DFT results

Crystal & System & Theory & Remark & Reaction energy per additional molecule as coverage goes from 2.56 to 3.41 nm⁻² (negative if favourable) [eV] & Reaction energy per additional molecule as coverage goes from 3.41 to 5.11 nm⁻² (negative if favourable) [eV] \\
\hline
bare α-Al2O3(0001) & ordered monolayer of the thiol C2H6S (R-SH → RS* + H*, R = ethyl, H* on a surface anion) & r2SCAN+rVV10 on rev-vdW-DF2 geometries & not checked against measurements; a small difference, which magnifies errors & -1.6 & -1.5 \\